Calculated properties

We ran DFT (PBEsol) on TaIr₈Al₂₇ (Cm) (two solute atoms near each other) (remark: doubtful) and found that its binding energy E_b of the defect pair (negative for attraction) is -0.305 eV.
When Mg₄NiB₁₅ (Cm) (intermediate pair configuration) is calculated with mBEEF (remark: doubtful: it includes the strain energy of another functional's geometry), the binding energy E_b of the defect pair (negative for attraction) is -0.157 eV.
When Ta₃Re₃S₁₁Cl (P1̄) (far configuration) is calculated with HSE06+D3(BJ) (remark: doubtful: it includes the strain energy of another functional's geometry), the binding energy E_b of the defect pair (negative for attraction) is 0.129 eV.
We ran HISS on Ru₁₀CuRh₅Pt₄ (Cm) (intermediate pair configuration) (remark: doubtful: it includes the strain energy of another functional's geometry) and found that its binding energy E_b of the defect pair (negative for attraction) is -0.003 eV.
We ran r2SCAN+rVV10 on Ba₇Tl₁₂Zn₂S₁₄ (P1) (far configuration) and found that its binding energy E_b of the defect pair (negative for attraction) is -0.499 eV.
We ran r2SCAN+SOC on ordered Ta₀.₂₅Nb₁.₇₅C (Cm) (intermediate pair configuration) (remark: doubtful: it includes the strain energy of another functional's geometry) and found that its binding energy E_b of the defect pair (negative for attraction) is -0.078 eV.
We ran DFT (PBEsol) on V₉Zn₂Si₁₆ (P1) (far configuration) (remark: doubtful) and found that its binding energy E_b of the defect pair (negative for attraction) is 0.197 eV.
When Mg₃Pb₁₂Te₂S₁₀Se₃ (P1) (far configuration) is calculated with TM (remark: doubtful: it includes the strain energy of another functional's geometry), the binding energy E_b of the defect pair (negative for attraction) is -0.065 eV.
When Ti₄Al₇Ge (C2) (intermediate pair configuration) is calculated with HSE06 hybrid DFT (remark: doubtful: it includes the strain energy of another functional's geometry), the binding energy E_b of the defect pair (negative for attraction) is 0.082 eV.
When ordered In₀.₁₂₅Al₀.₁₂₅Ga₀.₇₅Sb (Fmm2) (far configuration) is calculated with PET-OMat-S (machine-learned potential), the binding energy E_b of the defect pair (negative for attraction) is 0.001 eV.
When Hf₁₃Re₂Te₁₀ (I4) (far configuration) is calculated with HSE06 hybrid DFT (remark: doubtful: it includes the strain energy of another functional's geometry), the binding energy E_b of the defect pair (negative for attraction) is 1.275 eV.
When ordered Ag₂CuAl₃.₅In₀.₅ (Cm) (intermediate pair configuration) is calculated with PET-OMAD-S (machine-learned potential), the binding energy E_b of the defect pair (negative for attraction) is 0.073 eV.